Calculated properties

According to PET-OMat-S (machine-learned potential), Au3Pt (11-20) (space group R-3m) (thickness t = 4.3 Å) has a surface energy of 1.2 J/m².
According to MACE-MPA-0 (machine-learned potential), Au8V (110) (space group I4/mmm) (thickness t = 12.3 Å) (remark: not the ground state) has a surface energy of 0.8 J/m².
According to r2SCAN, Zn2ZrSc (110) (space group Fm-3m) (thickness t = 7.0 Å) has a surface energy of 1.6 J/m².
According to PBEsol, InCu8 (110) (space group I4/mmm) (thickness t = 11.0 Å) has a surface energy of 1.9 J/m².
According to r2SCAN, CuCoTi2 (110) (space group Fm-3m) (thickness t = 6.3 Å) has a surface energy of 1.8 J/m².
According to r2SCAN, IrFeTi2 (110) (space group Fm-3m) (thickness t = 4.3 Å) (remark: doubtful) has a surface energy of 2.2 J/m².
At the HISS level, NbTi2 (001) (space group I4/mmm) (thickness t = 8.7 Å) (remark: doubtful: it includes the strain energy of another functional's geometry) shows a surface energy of 1.7 J/m².
According to PBEsol, Rh6VMg5 (010) (space group Cmmm) (thickness t = 6.5 Å) has a surface energy of 1.6 J/m².
According to rMS-RPBEl, CdTlSb (010) (space group Pnma) (thickness t = 9.9 Å) (remark: doubtful: it includes the strain energy of another functional's geometry) has a surface energy of 0.2 J/m².
At the r2SCAN level, TcKRb2O4 (100) (space group I-4) (thickness t = 9.5 Å) shows a surface energy of 0.4 J/m².
According to HISS, body-centered cubic gold (311) (thickness t = 6.4 Å) (remark: doubtful: it includes the strain energy of another functional's geometry) has a surface energy of 1.0 J/m². When Au (fcc, Fm-3m) is measured, the mean surface energy is 1.4 J/m² (solid surface tension).
According to r2SCAN, perovskite calcium metaplumbate (001) (thickness t = 8.5 Å) has a surface energy of 1.1 J/m².
At the HSE06 level, Zn4AgAu5 (110) (space group P4/mmm) (thickness t = 4.3 Å) (remark: doubtful: it includes the strain energy of another functional's geometry) shows a surface energy of 0.8 J/m².
According to r2SCAN+rVV10, GaCu2NiSc4 (11-20) (space group R-3m) (thickness t = 6.8 Å) has a surface energy of 1.6 J/m².
At the WC level, lead diselenide (100) (space group I4/mcm) (thickness t = 6.4 Å) (remark: doubtful: it includes the strain energy of another functional's geometry) shows a surface energy of 0.4 J/m².
According to PBEsol, Ga3V5 (100) (space group I-4m2) (thickness t = 9.1 Å) has a surface energy of 2.4 J/m².